Calculated properties

With LAK ΔSCF on r²SCAN geometries, we obtain for an O atom (neighbours Zn at 1.92 Å (which has 5 O), Zn at 1.97 Å (4 O), In at 2.02 Å (5 O); 3.97 Å from the defect) at an O vacancy holding one H (charge -1; as H on metal; the missing O was bonded to 1 In, 1 Ga and 1 Zn; nearest metals Zn at 1.5 Å, Ga at 2.0 Å, In at 2.8 Å, In at 3.2 Å and Ga at 3.3 Å) in amorphous InGaZnO4 (cooled at 270 K/ps) (remark: not checked against measurements; a learned potential made the glass; it may ionize in a larger cell; metals trap two of the electrons, and in HSE06 such forms are almost never as stable as charge +1; without the cell's charged background, about 0.2 eV higher per unit of positive charge) an E_B(O 1s) − ⟨E_B(O 1s, defect-free film)⟩ of -0.71 eV. With r²SCAN, we obtain for a Ge DB backed by three O atoms near the Ge(001)/GeO2 interface (3.7 Å into the amorphous GeO2 from interface 2, total charge 0, reaction: Ge-H + HF → Ge-F + H2) (remark: one path at one site in one model; only H's modes are counted; not checked against measurements) a zero-point energy correction to the forward activation energy, with hydrogen of -0.129 eV, a zero-point energy correction to the forward activation energy, with deuterium of -0.091 eV, a zero-point vibrational energy correction to the reverse activation barrier, ordinary hydrogen (¹H) of 0.052 eV, a zero-point correction to the reverse barrier with deuterium of 0.037 eV, a zero-point energy correction to the reaction energy, with hydrogen of -0.181 eV and a reaction-energy shift from zero-point motion for ²H of -0.128 eV. Calculations on the gas-phase dissociative electron attachment e⁻ + AlMe(NHMe) → AlMe + NHMe⁻ with B2GP-PLYP-D3(BJ)//ωB97X-D3(BJ) (remark: not checked against measurements) yield a thermochemical reaction threshold ΔE(0 K) of 2.34 eV. Calculations on a shorted capacitor of polar (Pca21) Hf0.5Zr0.5O2 (001) between Mo(110) electrodes (8 cation planes thick, ordered alloy, at +1% biaxial strain, bcc Mo strained to fit the film, abrupt single-domain model, polarization counted from cubic fluorite) with LDA on r²SCAN+rVV10 geometries (remark: the same calculation in HSE06 missed its lab check) yield a Φ_n (P pointing away from the interface) of 1.29 eV, an n-type Schottky barrier with polarisation pointing towards the interface of 0.94 eV, an E_F − E_V at the interface that the polarisation points away from of 2.70 eV and a hole Schottky barrier height with polarization pointing toward the interface of 3.05 eV.